With N12, we obtain for Y5AuCu4 [P4/mmm, #123] (remark: doubtful: it includes the strain energy of another functional's geometry) an energy of formation of -0.28 eV per atom. With r²SCAN+D3(BJ), we obtain for a neutral lanthanum-site vacancy (V(La)) in La2SeF2Cl2 [R-3m, #166] (28-atom supercell) (remark: doubtful: the cell, or its vacuum, may be too small for this result) a net spin moment of the cell of 1 μB and a largest spin moment on one atom of 0.673 μB. Calculations on the (001) surface of Pb4SnTe5 [I4/mmm] (16.0 Å film) with HSEsol yield a calculated band gap of 0.92 eV. In the lab, Pb0.8Sn0.2Te (alloy, Fm-3m) shows a band gap of 0.21 eV (300 K, p-type, electrolyte contact, near-surface region, capacitance-voltage extrapolation). Calculations on the neutral sulfur self-interstitial (S(i)) in SrSnS3 [Cmcm, #63] (30-atom supercell) with TASK yield a calculated widest gap near the Fermi level of 1.141 eV and a calculated gap between filled and empty levels of 1.141 eV. With r2SCAN, we obtain for the Mo2Ru5(11-20) surface [R-3m, #166] (6.7 Å thin film) a surface energy of 2.76 J/m². With r2SCAN, we obtain for lithium on the silver site (Li(Ag)) in PtAg2Cu3 [Pmmm, #47] (site fraction 1/12) a lattice constant a of 2.737 Å, a lattice constant b of 3.757 Å, a lattice constant c of 8.178 Å, a mean distance from the doped site to its 12 nearest neighbours of 2.709 Å and a change in volume per atom of -0.865 %. Calculations on the neutral scandium self-interstitial (Sc(i)) in Sc5Sb4Bi [Immm, #71] (30-atom supercell) with HISS yield a density of states within about 0.4 eV of the Fermi level of 0.320 states/eV per atom. Calculations on neutral antisite sulfur on the selenium sublattice (S(Se)) in Al2S2Se [I4_1md, #109] (40-atom supercell) with HSE06 yield a mean outward shift of the defect site's first shell of neighbours of -0.033 Å and a largest shift of a host atom of 0.043 Å.